| compound | symmetry | system | theory | remark | result |
|---|---|---|---|---|---|
| rhombohedral Al$_{4}$C$_{3}$ | - | -4.5% [1$\bar{1}$00] uniaxial strain | r2SCAN | - | energy difference ΔE with respect to the unstrained lattice 23.40 meV/atom; σ (uniaxial, tension positive) -14.59 GPa |
| NbPt | Amm2 | under uniaxial strain of +1% in the [001] direction, other dimensions fixed | PET-MAD-S 1.6 (machine-learned potential) | - | energy difference ΔE with respect to the unstrained lattice 1.163 meV/atom; σ (uniaxial, tension positive) 2.234 GPa |
| Ta2Si | I4/mcm | +2.4% biaxial strain in the (110) plane, other dimensions held | PET-OMAD-S (machine-learned potential) | - | energy difference ΔE with respect to the unstrained lattice 23.04 meV/atom; mean in-plane normal stress in the tension-positive convention 9.225 GPa |
| AgK$_{2}$Sb | Cmcm | -1.5% [100] uniaxial strain | PBEsol | - | energy difference ΔE with respect to the unstrained lattice 0.894 meV/atom; σ (uniaxial, tension positive) -0.586 GPa |
| α-Ti | - | under biaxial strain of +1.2% in the (10$\bar{1}$0) plane | PET-MAD-S 1.6 (machine-learned potential) | - | energy difference ΔE with respect to the unstrained lattice 2.642 meV/atom; mean in-plane normal stress in the tension-positive convention 1.982 GPa |
| Ga3AlPAs3 | Pmm2 | +0.75% uniaxial strain along [010] | LDA | - | energy difference ΔE with respect to the unstrained lattice 0.442 meV/atom; σ (uniaxial, tension positive) 0.890 GPa |
| MgTiN2 | R-3m | +2% biaxial strain in the (0001) plane | PET-OMAD-S (machine-learned potential) | - | energy difference ΔE with respect to the unstrained lattice 12.21 meV/atom; mean in-plane normal stress in the tension-positive convention 9.781 GPa |
| ilmenite-type O$_{3}$SnZn | R$\bar{3}$ | under biaxial strain of -1.5% in the (0001) plane | SevenNet-l3i5 (machine-learned potential) | - | energy difference ΔE with respect to the unstrained lattice 5.474 meV/atom; mean in-plane normal stress in the tension-positive convention -4.960 GPa |
| GaNbPt | F$\bar{4}$3m | -1% [001] uniaxial strain | r2SCAN | - | energy difference ΔE with respect to the unstrained lattice 0.859 meV/atom; σ (uniaxial, tension positive) -1.434 GPa |
| ordered Mg$_{0.5}$Zn$_{0.5}$Se$_{0.5}$S$_{0.5}$ | P1 | under biaxial strain of +2.4% in the (001) plane | PET-MAD-S 1.6 (machine-learned potential) | - | energy difference ΔE with respect to the unstrained lattice 7.163 meV/atom; mean in-plane normal stress in the tension-positive convention 2.165 GPa |
| CuC2N3 | Cmcm | -1% biaxial strain in the (010) plane | r2SCAN+D3(BJ) | doubtful: it relaxed to a cell whose proportions differ from the given one's by over 8% | energy difference ΔE with respect to the unstrained lattice 0.388 meV/atom; mean in-plane normal stress in the tension-positive convention -0.478 GPa |
| ordered In$_{0.5}$Al$_{0.5}$N | R$\bar{3}$m | under biaxial strain of -0.8% in the (11$\bar{2}$0) plane | PBEsol | - | energy difference ΔE with respect to the unstrained lattice 2.156 meV/atom; mean in-plane normal stress in the tension-positive convention -3.891 GPa |
| AgInO$_{4}$Zn$_{2}$ | I$\bar{4}$2m | -1% [110] uniaxial strain | r2SCAN | - | energy difference ΔE with respect to the unstrained lattice 0.323 meV/atom; σ (uniaxial, tension positive) -0.752 GPa |
| ordered In$_{0.8}$Al$_{0.2}$Sb | I$\bar{4}$m2 | [110]–[001] shear strain: +2.25% | PBEsol+D3(BJ) | - | energy difference ΔE with respect to the unstrained lattice 1.528 meV/atom; shear component of the stress tensor 0.658 GPa |
| K4SeSO6 | P3m1 | -3% biaxial strain in the (0001) plane, other dimensions held | r2SCAN | - | energy difference ΔE with respect to the unstrained lattice 9.427 meV/atom; mean in-plane normal stress in the tension-positive convention -2.953 GPa |
| CaCdCu4O6 | Pmm2 | +3% biaxial strain in the (100) plane, other dimensions held | PBEsol | doubtful: two programs disagree under PBEsol | energy difference ΔE with respect to the unstrained lattice 9.504 meV/atom |
| Cs4Cu4Te3Se | Cm | -3% uniaxial strain along [100] | PET-OMAD-S (machine-learned potential) | - | energy difference ΔE with respect to the unstrained lattice 1.725 meV/atom; σ (uniaxial, tension positive) -0.454 GPa |
| Cu$_{2}$LaS$_{4}$Y | P$\bar{3}$m1 | under biaxial strain of +0.75% in the (11$\bar{2}$0) plane | r2SCAN | - | energy difference ΔE with respect to the unstrained lattice 1.099 meV/atom; mean in-plane normal stress in the tension-positive convention 0.852 GPa |
| AgCl$_{3}$Mg | P$\bar{3}$1m | biaxially strained by +2.4% in the (11$\bar{2}$0) plane, cell otherwise fixed | PBEsol | - | energy difference ΔE with respect to the unstrained lattice 3.782 meV/atom; mean in-plane normal stress in the tension-positive convention 1.020 GPa |
| S$_{3}$Ti | Cmcm | under biaxial strain of -1.5% in the (010) plane | GFN1-xTB (tight binding) | doubtful: it relaxed to a cell whose proportions differ from the given one's by over 8% | energy difference ΔE with respect to the unstrained lattice 4.029 meV/atom; mean in-plane normal stress in the tension-positive convention -2.720 GPa |
| Ge3Si | P-4m2 | +3% uniaxial strain along [001] | PET-OMAD-S (machine-learned potential) | - | energy difference ΔE with respect to the unstrained lattice 4.877 meV/atom; σ (uniaxial, tension positive) 2.488 GPa |
| GeSi8C | R3m | +1.5% biaxial strain in the (10-10) plane | HSE06 | - | energy difference ΔE with respect to the unstrained lattice 5.690 meV/atom; mean in-plane normal stress in the tension-positive convention 3.303 GPa |
| CaF$_{6}$Ti | Fm$\bar{3}$m | -1% [110] uniaxial strain | PBEsol | - | energy difference ΔE with respect to the unstrained lattice 0.187 meV/atom; σ (uniaxial, tension positive) -0.344 GPa |
| CaCl2-type O$_{2}$Pt | - | -4.5% [001] uniaxial strain | PET-OMAD-S+D3(BJ) (machine-learned potential) | - | energy difference ΔE with respect to the unstrained lattice 23.33 meV/atom; σ (uniaxial, tension positive) -15.75 GPa |